Simulation summary

When the reaction [CHO2]* + Ru(tmm)(CO)3 → [CHO2]Ru(tmm)(CO)2* + CO (Ru(tmm)(CO)3 = tricarbonyl(trimethylenemethane)ruthenium) at a full inhibitor layer of HCOOH (bound by HCOOH + NH2* → CHO2* + NH3; 4.3 per nm²), less one molecule per cell, on amorphous Si3N4 with 4.3 NH2 and 4.3 NH per 100 Å² of surface (surface cell area 1.16 nm²) is calculated with r2SCAN+rVV10 (remark: not checked against measurements; its edge-sharing tetrahedra may be unusually reactive; one patch of a glass that a learned potential made; the slab has a lower form), the transition-state energy relative to the separated reactants is 1.00 eV, the activation energy from the adsorbed state is 1.67 eV, the adsorbed-product state energy with respect to the isolated reactants is 0.50 eV and the ΔE, separated reactants → separated products is 0.73 eV.
When the reaction Ru(EtCp)(NC4H4) → Ru(EtCp)* + NC4H4* (Ru(EtCp)(NC4H4) = (ethylcyclopentadienyl)(pyrrolyl)ruthenium) on bare Ru(0001) (1.01 nm² cell) is calculated with r2SCAN+rVV10 (remark: this method missed its lab check on barriers; a higher saddle may lie on the way; crowded by its periodic images), the transition-state energy relative to the separated reactants is -3.59 eV.
We ran r2SCAN on r2SCAN+rVV10 geometries on the reaction Si-O + H2 → Si-H + H-O of one molecule with one Si-O bond in vitreous SiO2 (site-averaged over 3 representative bonds) (remark: barely checked against measurements; a learned potential made the glass; probably about 0.2 eV too low, to judge by coupled cluster on molecules) and found that its transition-state energy relative to the gas-phase molecule and pristine glass is 2.74 eV and its transition-state energy above the molecule's lowest state beside the bond is 2.76 eV.
We ran optB88-vdW//r2SCAN+rVV10 on the reaction [C6H5N]H* + Mo(NMe2)4 → [C6H5N]Mo(NMe2)3* + HNMe2 (Mo(NMe2)4 = tetrakis(dimethylamido)molybdenum) at a full inhibitor layer of aniline (bound by aniline → C6H6N* + ½ H2; 2.6 per nm²), less one molecule per cell, on clean Mo(110) (surface cell area 1.54 nm²) (remark: not checked against measurements; an unconfirmed saddle) and found that its transition-state energy relative to the separated reactants is -0.75 eV.
We ran ωB97M-V//r2SCAN+rVV10 on the reaction O-H* + RuCpEt(CO)2 → O-RuEt(CO)2* + CpH (RuCpEt(CO)2 = dicarbonyl(cyclopentadienyl)(ethyl)ruthenium) on amorphous Al2O3 film surface with an areal OH density of 7.2/nm² (surface cell area 1.11 nm²) (remark: r2SCAN+rVV10 missed its lab check on barriers; a higher saddle may lie on the way; one patch of a glass that a learned potential made; the slab has a lower form) and found that its transition-state energy relative to the separated reactants is 0.65 eV.
When the reaction MoOCl4 → MoOCl3* + Cl* at a full inhibitor layer of bis(dimethylamino)dimethylsilane (bound by SiMe2(NMe2)2 → SiC4H12N* + C2H6N*; 1.3 per nm²) on clean W(110) (surface cell area 1.48 nm²) is calculated with optB88-vdW//r2SCAN+rVV10 (remark: not checked against measurements; from a constrained structure, not a true saddle), the transition-state energy relative to the separated reactants is -4.10 eV.